First-principles data

TiNiSi2 [Pmmn, no. 59], (100) surface plane, t_film = 9.6 Å by DFT-PBEsol -> calculated VBM–CBM gap 0.0 eV
strontium disilicide (SrSi2) [P4132, no. 213], (001) surface plane, t_film = 4.9 Å by revPBE (remark: doubtful: it includes the strain energy of another functional's geometry) -> specific surface energy 0.7 J/m²
Li2ZnSi3 [Cm] by DFT-PBE -> electronic density of states near the Fermi level (within about 0.4 eV) 0.166 states/eV per atom
Cd2HgSTe2 [Imm2, no. 44], (010) surface plane, t_film = 6.7 Å by DFT (LDA) -> specific surface energy 0.4 J/m²
TiCrBr5Cl, sheet by DFT-PBEsol -> magnetization M 0.5 μB per atom
GeSb2Se2Te2 [R3m, no. 160], sheet, 1L by r2SCAN+SOC (remark: doubtful) -> ionization potential 4.4 eV
SrNdCrO4 [I4mm] by DFT-PBEsol -> electronic density of states near the Fermi level (within about 0.4 eV) 0.897 states/eV per atom, near-EF spin polarization 98.20 %, max. atomic spin moment ms 3.007 μ_B
ordered W0.25Mo0.75Se2 [P-6m2, no. 187], neutral O interstitial (O_i), 36-atom supercell, elemental reference states by rev-vdW-DF2 (remark: doubtful: the cells may differ in a second way, such as a distortion that only some of them made, so their differences needn't come from the stated change) -> formation energy 0.0 eV
Ni4AuCuSn2 [R-3m] by AM05 (remark: doubtful: it includes the strain energy of another functional's geometry) -> ΔEf -0.1 eV/atom
WMoS2Se2 [P3m1, no. 156], neutral W monovacancy (V_W), 24 atoms per supercell by DFT-HSE06 (remark: doubtful: the moment doesn't fit the electron count, so bands are partly filled on this k-mesh) -> calculated energy separation between the highest filled and lowest empty states 0.000 eV, total magnetic moment per cell 1.5 μ_B, max. atomic spin moment ms 0.146 μ_B
CoMoGe2 [P21, no. 4], (100) surface plane, t_film = 9.6 Å by DFT-PBEsol -> electron work function 4.6 eV
ScAlO3 [R3c], Pb substituting for Al, 25% Pb by DFT-r2SCAN -> total magnetic moment per cell 1 μ_B, max. atomic spin moment ms 0.248 μ_B
indium bismuthide (InBi) [P4/nmm, no. 129], (100) surface plane, t_film = 9.9 Å by SevenNet-l3i5 (machine-learned potential) -> specific surface energy 0.3 J/m²
Al4GeO8 [C2/m, no. 12], (001) surface plane, t_film = 15.2 Å by DFT-r2SCAN (remark: doubtful: it includes the strain energy of another functional's geometry) -> specific surface energy 1.7 J/m²
Ru11Rh [Amm2, no. 38], neutral Ru monovacancy (V_Ru) (site 7 of 8), supercell of 36 atoms, under ruthenium-rich conditions by MACE-MPA-0 (machine-learned potential) -> formation energy 2.7 eV
hcp cadmium metal [P63/mmc, no. 194], (0001) surface plane, t_film = 10.6 Å by DFT-PBE (remark: doubtful: the k-mesh, or the interpolation on it, may be too coarse) -> electron work function 3.8 eV [observed: Cd (A3, P63/mmc): work function = 4.1 eV]
MnBiSbTe4 [R3m, no. 160] by r2SCAN+rVV10 -> max. atomic spin moment ms 4.320 μ_B
MoSiC2 [P63mc, no. 186] by PET-MAD-S 1.6 (machine-learned potential) -> bulk modulus K 213 GPa
CuTlSe2 [I-42d, no. 122], (110) surface plane, t_film = 8.3 Å by DFT-r2SCAN -> average distance from each atom to its closest neighbor 2.425 Å, slab thickness between the outermost nuclei 6.590 Å, shortest interatomic distance 2.305 Å
TaW6 [Fmmm, no. 69] by EAM (force field) -> bulk modulus K 290 GPa
Ba2ZrTiO6 [Fm-3m, no. 225], Sb dopant on a Zr site (Sb_Zr), 1/4 substitution by DFT-r2SCAN -> unit-cell edge length a 8.202 Å, doped-site bond distance d_avg, averaged over the 6 nearest neighbours 2.115 Å, ΔV_atom/V_atom 0.244 %
nickel monoaluminide (NiAl) [R-3m, no. 166], neutral H interstitial (H_i), 32-atom supercell under +1.6% (0001) biaxial strain ({111} of the parent cubic lattice) by DFT (LDA) -> electronic density of states near the Fermi level (within about 0.4 eV) 0.457 states/eV per atom
Au2InGa2 [P63/mmc, no. 194] by DFT-PBEsol -> electronic density of states near the Fermi level (within about 0.4 eV) 0.336 states/eV per atom
TiCoSi [Pnma, no. 62], (100) surface plane, t_film = 12.2 Å by DFT-r2SCAN -> electronic density of states near the Fermi level (within about 0.2 eV) 0.853 states/eV per atom